We ran PBEsol on a (111)-oriented surface of Al2GaZr (space group P4/mmm, #123) and found that its vacuum work function is 4.4 eV.
When a (40-1)-oriented surface of Ba2CuP2 (space group C2/m, #12) is calculated with r2SCAN+rVV10, the vacuum work function is 3.0 eV.
When the (100) surface of PdSn2 (space group Fm-3m) is calculated with PBEsol, the vacuum work function is 4.5 eV.
We ran r²SCAN on a (011)-oriented surface of AlCaCu (space group Imma, #74) and found that its vacuum work function is 2.4 eV.
When a (101)-oriented surface of GaPd2Si (space group P21, #4) is calculated with r²SCAN, the vacuum work function is 4.8 eV.
We ran r²SCAN on a (0001)-oriented surface of In2N3Ti4 (space group P-3m1, #164) and found that its vacuum work function is 3.9 eV.
We ran r2SCAN+rVV10 on the (10-12) surface of Sc2ZrN2 (space group P-3m1) and found that its vacuum work function is 2.7 eV.
When a (210)-oriented surface of VW (space group Fd-3m, #227) is calculated with PBEsol, the vacuum work function is 4.2 eV.
We ran r²SCAN on a (001)-oriented surface of Cu2Ge3La6Ni (space group P21/m, #11) and found that its vacuum work function is 2.6 eV.
We ran r2SCAN+rVV10 on a (111)-oriented surface of In2LiPd (space group Fm-3m, #225) and found that its vacuum work function is 3.6 eV.
We ran LDA on a (0001)-oriented surface of CMg2V2 (space group P-3m1, #164) and found that its vacuum work function is 4.2 eV.
We ran r²SCAN on the (100) surface of Ni5Ir2Zn (space group P4/mmm) and found that its vacuum work function is 4.7 eV.
When a (061)-oriented surface of BNbW (space group Cmcm, #63) is calculated with r²SCAN, the vacuum work function is 4.6 eV.
When a (11-2)-oriented surface of FeN5NiTh3 (space group C2/m, #12) is calculated with r2SCAN+rVV10, the vacuum work function is 3.1 eV.
When the (121) surface of Sr2AgO3 (space group Immm) is calculated with r²SCAN, the vacuum work function is 3.4 eV.
When a (010)-oriented surface of BeTa (space group Cmcm, #63) is calculated with r²SCAN, the vacuum work function is 3.6 eV.
We ran r²SCAN on the (101) surface of NaSr5Zn6O12 (space group P21) and found that its vacuum work function is 4.1 eV.
We ran r2SCAN+D4 on the (20-1) surface of Nb2PtTe6 (space group C2/m) and found that its vacuum work function is 4.7 eV.
We ran r²SCAN on a (101)-oriented surface of C54 titanium disilicide (space group Fddd, #70) and found that its vacuum work function is 5.0 eV. Experimentally, TiSi2 (Fddd) has a work function of 4.1 eV.
When a (110)-oriented surface of Pt8V (space group I4/mmm, #139) is calculated with PBEsol, the vacuum work function is 5.5 eV.
When a (001)-oriented surface of N4Ta2Zr (space group Cmcm, #63) is calculated with r²SCAN, the vacuum work function is 3.6 eV.
We ran r²SCAN on a (061)-oriented surface of CoPt (space group Cmcm, #63) and found that its vacuum work function is 4.8 eV.
We ran r²SCAN on a (100)-oriented surface of ReTa (space group Pm-3m, #221) and found that its vacuum work function is 3.2 eV.
We ran r²SCAN on a (001)-oriented surface of FeNNi7 (space group Pmma, #51) and found that its vacuum work function is 5.0 eV.